DFT results

When the gas-phase ion-pair formation e⁻ + Ni(dmamp) → Ni⁻ + dmamp⁺ (rearranged) + e⁻ (dmamp: 1-dimethylamino-2-methyl-2-propoxo) is calculated with B2GP-PLYP-D3(BJ)//ωB97X-D3(BJ) (remark: not checked against measurements; the double hybrid and the other functionals disagree; spin-contaminated; an electronic state is unsure), the 0 K thermochemical threshold energy is 6.31 eV.

We ran ωB97M-V//ωB97X-D3(BJ) on the gas-phase fragmentation [IrF(CO)₂]⁺ → [IrF(CO)]⁺ + CO (remark: not checked against measurements; unsure, as CCSD(T) disagrees; includes a large, rough spin-orbit shift) and found that its fragmentation energy at 0 K is 2.46 eV.

When Re_Mo with an adjacent Te vacancy in freestanding single-layer 2H-MoTe₂ is calculated with HSE06 hybrid DFT (remark: a hybrid suits the metal reservoir poorly; a lower bound, as the guest's own compounds aren't counted; not checked against measurements), the neutral defect formation energy under Mo-rich conditions, with μ_Re referenced to hcp Re is 2.98 eV and the neutral defect formation energy under Te-rich conditions, with μ_Re referenced to hcp Re is 2.48 eV.

We ran PBEsol ΔSCF on r2SCAN+rVV10 geometries on a surface Mo atom (bonded to O and 10 Mo, and to 2 C of the adsorbate; 0.9 Å below the adsorbate-free surface's top heavy atom) beside intact adsorbed RuCpEt(CO)2 on Mo(110), with half a layer of O in threefold hollows (2×1) (coverage 0.89 per nm²) (remark: its lab check passed, but had no case like this) and found that its Mo 3d5/2 binding energy (referenced to the Fermi level, calibrated to one measured line) is 228.24 eV and its ΔEB(Mo 3d5/2) relative to the substrate line is 0.35 eV.

When O interstitial in amorphous In-Ga-Zn-O (In:Ga:Zn = 4:1:1) (at a site where it rests at charge 0 as a peroxide ion, with O bonded to In at 2.21 Å, In at 2.24 Å, and O bonded to In at 2.16 Å, In at 2.19 Å, In at 2.36 Å, Fermi level at the conduction band minimum, against ½O2) is calculated with HSE06 hybrid DFT (remark: a learned potential made the glass; not checked against measurements, and a related check on crystals missed; one site in one model), the E^f (q = 0) is 0.81 eV and the E^f (q = -2) is -0.47 eV.

When Si-doped monoclinic Hf₀.₅Zr₀.₅O₂ (P21/c) with 3.12% of cation sites substituted (stress-free, one quasi-random Zr16Hf15SiO64 cell) is calculated with r2SCAN meta-GGA (remark: not checked against measurements), the energy difference from the polar Pca2_1 phase, E − E(Pca2_1) is -52.2 meV per formula unit.

When Br2 adsorbed on a free monolayer of MoS2 (coverage 0.72 per nm², intact) is calculated with r2SCAN+rVV10, the substrate deformation energy E_def,sub is 0.01 eV, the ΔE_def of the adsorbate is 0.03 eV, the interaction energy between the deformed adsorbate and the deformed surface is -0.41 eV, the non-local dispersion part of the adsorption energy is -0.16 eV, the zero-point vibrational energy difference upon adsorption is 0.01 eV and the maximum adsorbate vibrational wavenumber (harmonic approximation) is 263 1/cm.

We ran r2SCAN with HSE06 band edges on interstitial Cr (Crᵢ) in cubic gallium monoarsenide (with the pure elements as reservoirs) (remark: a lower state may be missing; not checked against measurements) and found that its E_form (EF at midgap) is 1.93 eV and its lowest-formation-energy charge state at midgap is 1 e.

We ran harmonic transition-state theory on RPBE//rev-vdW-DF2 on the reaction Rh(CH2CHCHCH2)(Cp)* → Rh(CH2CHCHCH2)* + (Cp)* on Rh(111) (remark: the saddle has no imaginary mode on a rigid slab) and found that its 200 °C forward rate constant, log10(k/s⁻¹) is 12.6, its 300 °C forward rate constant, log10(k/s⁻¹) is 12.6, its 400 °C forward rate constant, log10(k/s⁻¹) is 12.5, its common logarithm of the rate constant of the back reaction in s⁻¹ per site, at 300 °C and unit coverages is 8.4 and its log10 of the reactive sticking coefficient at 300 °C is -0.3.

We ran r2SCAN+rVV10//rev-vdW-DF2 on the formation of Mo(HF)NF₃* from Mo(NH)F₄* on the Mo/N-terminated (001) surface of β-Mo₂N (remark: the same calculation in rev-vdW-DF2 missed its lab check) and found that its Ea from the adsorbed reactant is 1.23 eV.

We ran rev-vdW-DF2 on gaseous Ni(tmeda)(C8H4F3O2S)2 (C8H4F3O2S has SMILES O=C(C=C([O-])C(F)(F)F)c1cccs1) (from the crystal with space group P21/c, 4 formula units per primitive cell) and found that its dipole moment μ is 0.63 D, its mean distance between bonded nickel and oxygen atoms is 2.019 Å and its mean distance between bonded nickel and nitrogen atoms is 2.140 Å.

We ran LAK on r2SCAN geometries on an O atom (bonded to 2 Ga and 1 Zn; 2.91 Å from the defect) at an O vacancy holding one H (charge +1; as H on metal; the missing O was bonded to 1 In, 1 Ga and 1 Zn; nearest metals Ga at 1.8 Å, In at 2.1 Å, Zn at 2.5 Å, Ga at 2.8 Å and Zn at 3.4 Å) in amorphous multicomponent oxide with In, Ga and Zn cations in a mole ratio of 1:2:1 (remark: such values missed their lab check; a learned potential made the glass) and found that its C_Q(¹⁷O) is 4.78 MHz.